Simulation summary

| compound | space group | case | theory | remark | specific surface energy [J/m2] |
|---|---|---|---|---|---|
| orthorhombic CO₂Ti₆ | No. 58 | (001)-oriented surface, thickness t = 4.4 Å | r2SCAN+D3(BJ)-ATM | doubtful: it includes the strain energy of another functional's geometry | 2.30 |